Calculated properties

With r²SCAN, we obtain for slip by 1/3[-1-123] on (11-22) in Ge (P63/mmc) (between atomic planes 1.28 Å apart) a magnitude of the slip vector of 7.720 Å.
Calculations on glide on (10-10) with slip vector 1/3[-12-10] in titanium (P63/mmc) (compressed by 3% perpendicular to the plane, with the work term for that constant stress included) with r²SCAN yield a magnitude of the slip vector of 2.936 Å.
With r²SCAN, we obtain for glide on (111) with slip vector 1/6[11-2] in gallium(III) phosphide (F-43m) (glide set, n-type, free carriers 10×10²⁰ /cm³) a magnitude of the slip vector of 2.226 Å.
With r²SCAN, we obtain for glide on (111) with slip vector 1/2[1-10] in silicon (Fd-3m) (shuffle set, 2% biaxial compressive strain in the slip plane) a magnitude of the slip vector of 3.773 Å.
Calculations on [001](110) slip in molybdenum (Im-3m) with r²SCAN yield a magnitude of the slip vector of 3.151 Å.
With r²SCAN, we obtain for glide on (10-10) with slip vector 1/3[-12-10] in zirconium (P63/mmc) a magnitude of the slip vector of 3.245 Å.
With r²SCAN, we obtain for glide on (10-10) with slip vector 1/3[-12-10] in cadmium selenide (P63mc) (d = 2.51 Å between the atomic planes on either side of the cut) a magnitude of the slip vector of 4.340 Å.
Calculations on glide on (01-12) with slip vector 1/3[01-1-1] in gallium(III) oxide (R-3c) (d = 1.43 Å between the atomic planes on either side of the cut) with r²SCAN yield a magnitude of the slip vector of 5.326 Å.
With r²SCAN, we obtain for glide on (111) with slip vector 1/6[11-2] in boron arsenide (F-43m) (glide set, hole-doped to 10×10²⁰ h⁺/cm³) a magnitude of the slip vector of 1.953 Å.
Calculations on glide on (111) with slip vector 1/2[1-10] in boron nitride (F-43m) (shuffle set, 2% biaxial compressive strain in the slip plane) with r²SCAN yield a magnitude of the slip vector of 2.501 Å.
Calculations on slip by 1/2[1-10] on (111) in ZnS (F-43m) (in the shuffle set, with 10×10²⁰ free electrons per cm³) with r²SCAN yield a magnitude of the slip vector of 3.812 Å.
With r²SCAN, we obtain for glide on (111) with slip vector 1/2[1-10] in aluminum arsenide (F-43m) (shuffle set, εxx = εyy = +2% with x and y in the slip plane) a magnitude of the slip vector of 4.096 Å.
Calculations on glide on (10-10) with slip vector 1/3[-12-10] in ruthenium metal (P63/mmc) (εzz = +3% (z ∥ plane normal), enthalpy at the corresponding fixed σzz) with r²SCAN yield a magnitude of the slip vector of 2.704 Å.
With r²SCAN, we obtain for glide on (111) with slip vector 1/6[11-2] in Cu3Au (Pm-3m) (interlayer gap 2.19 Å at the cut, equibiaxial compressive strain of 2% within the slip plane) a magnitude of the slip vector of 1.494 Å.
With r²SCAN, we obtain for slip by 1/3[-1-123] on (11-22) in Mg (P63/mmc) a magnitude of the slip vector of 6.059 Å.
Calculations on glide on (001) with slip vector 1/2[110] in aluminum nitride (F-43m) (d = 1.09 Å between the atomic planes on either side of the cut) with r²SCAN yield a magnitude of the slip vector of 3.090 Å.
Calculations on slip by 1/3[1-100] on (0001) in GaN (P63mc) (in the glide set) with r²SCAN yield a magnitude of the slip vector of 1.838 Å.
Calculations on glide on (10-10) with slip vector 1/3[-12-10] in zinc(II) oxide (P63mc) (1.85 Å between the planes across the cut, both in-plane directions elongated by 2%) with r²SCAN yield a magnitude of the slip vector of 3.300 Å.
Calculations on [1-10](112) slip in titanium trialuminide (I4/mmm) (d = 2.29 Å between the atomic planes on either side of the cut) with r²SCAN yield a magnitude of the slip vector of 5.410 Å.
Calculations on glide on (10-10) with slip vector 1/3[-12-10] in indium(III) phosphide (P63mc) (slip between the closely spaced atomic planes, d = 1.20 Å) with r²SCAN yield a magnitude of the slip vector of 4.169 Å.
Calculations on slip by 1/2[1-10] on (111) in AuAl2 (Fm-3m) (between atomic planes 0.87 Å apart, between its closer planes) with r²SCAN yield a magnitude of the slip vector of 4.251 Å.
With r²SCAN, we obtain for glide on (111) with slip vector 1/6[-1-12] in zirconium mononitride (Fm-3m) a magnitude of the slip vector of 1.872 Å.
Calculations on glide on (001) with slip vector 1/2[110] in aluminium phosphide (F-43m) (d = 1.37 Å between the atomic planes on either side of the cut) with r²SCAN yield a magnitude of the slip vector of 3.874 Å.
Calculations on [10-1](101) slip in titania (P42/mnm) (d = 0.76 Å between the atomic planes on either side of the cut) with r²SCAN yield a magnitude of the slip vector of 5.463 Å.